Calculated properties

compound; space group; theory; calculated smallest valence-to-conduction band gap at the same k-point [eV]
tetragonal ordered Ga0.2Al0.8N; I-4; DD-r2SCANH; 5.748